tetragonal KNaLiVSe₄ (No. 82) by SevenNet-l3i5 (machine-learned potential) -> volume 28.0 Å³ per atom
orthorhombic Hf₂Mo (No. 63) by r2SCAN -> volume 19.7 Å³ per atom
orthorhombic Cd₃ZnTe₃S (No. 25), +2% axial strain in the [001] direction by Stillinger-Weber (force field) -> volume 30.1 Å³ per atom
cubic TiFeTe (No. 216) by r2SCAN+rVV10 -> volume 16.5 Å³ per atom
orthorhombic LaYCo (No. 71), 6 GPa by PET-OMat-S (machine-learned potential) -> volume 23.2 Å³ per atom
trigonal Cu₂AuIn₂ (No. 156) by PET-OMat-S (machine-learned potential) -> volume 18.5 Å³ per atom
rhombohedral NaAuF₆ (No. 166), 1.5 GPa by AM05 -> volume 12.9 Å³ per atom
orthorhombic Ba₂HfTiRh₂Sb₄ (No. 21) by mBEEF -> volume 26.4 Å³ per atom